Calculated properties

Calculations on a Br-on-C substitution (BrC) in 4H-SiC [P63mc, #186] (4H polytype, hexagonal (h) C site, charge +3, no free-carrier scattering, 1e20 defects/cm³) with HSE06 (partly with r2SCAN force constants) + T-matrix and Boltzmann transport (remark: the same calculation in r2SCAN missed its lab check on dopants that give free carriers; from a small supercell, whose images affect the defect strongly) yield a mean phonon-defect scattering rate at 2 THz (mass perturbation only) of 0.49 ns⁻¹, a mean phonon-defect scattering rate at 3 THz (mass perturbation only) of 3.2 ns⁻¹, a mean phonon-defect scattering rate at 4 THz (mass perturbation only) of 16 ns⁻¹, a mean phonon-defect scattering rate at 6 THz (mass perturbation only) of 250 ns⁻¹, a mean phonon-defect scattering rate at 8 THz (mass perturbation only) of 110 ns⁻¹ and a mean phonon-defect scattering rate at 12 THz (mass perturbation only) of 64 ns⁻¹.